First-principles data

With r2SCAN meta-GGA, we obtain for a Ca dopant on an In site (Ca_In) in In2Ge2O7 (Fd-3m) (on 1 of 8 sublattice sites) a cell parameter a of 9.766 Å, an average nearest-neighbor distance at the 2-coordinate dopant site of 2.250 Å and a per-atom volume change ΔV/V_0 of 0.848 %.
With r2SCAN meta-GGA, we obtain for a Se dopant on a Te site (Se_Te) in Sn3Te2S2 (P-1) (on 1 of 10 sublattice sites) a cell parameter a of 4.082 Å, a length of lattice vector b of 6.954 Å, a unit-cell edge length c of 7.879 Å, an average nearest-neighbor distance at the 5-coordinate dopant site of 3.030 Å and a per-atom volume change ΔV/V_0 of -0.698 %.
With DFT (PBEsol), we obtain for a (10-10) film of Mg3Y3Pd2Au (about 13 Å thick (on the ordered crystal's own axes)) a cell parameter a of 4.024 Å, a length of lattice vector b of 7.431 Å, an avg. NN distance r_NN of 2.793 Å and an out-of-plane distance between the outermost atoms of 11.37 Å.
With r2SCAN meta-GGA, we obtain for a Mg dopant on a Ni site (Mg_Ni) in epsilon-Ni3N (on 1 of 18 sublattice sites) a cell parameter a of 4.604 Å, a unit-cell edge length c of 4.271 Å, an average nearest-neighbor distance at the 2-coordinate dopant site of 2.099 Å and a per-atom volume change ΔV/V_0 of 2.316 %.